Calculated properties

ordered Cd0.5Zn0.5CuO2 [P-42m] by r²SCAN (remark: doubtful: the cell and its end members may not have kept one structure) -> mixing enthalpy with respect to P-43m Cd3ZnO4 and P-43m Cu3ZnO4 -43.25 meV per atom